Simulation summary

Formula & Space group & Case & Theory & Mean distance to the closest neighbouring atom [Å] & Height difference between the highest and lowest nuclei in the film [Å] & Shortest interatomic distance [Å] \\
\hline
ScZrTiAl(100) & P4/nmm & 10.4 Å thick & r²SCAN & 2.863 & 8.818 & 2.686 \\